Calculated properties

[r²SCAN+rVV10] stibnite (Sb₂S₃), point defect Liᵢ (remark: this charge state isn't settled): dNN(Li–S) at q = -1 = 2.31 Å